BaIn2Sb4 in Pmn21 by DFT (r2SCAN) → atomic volume 38.4 A^3/atom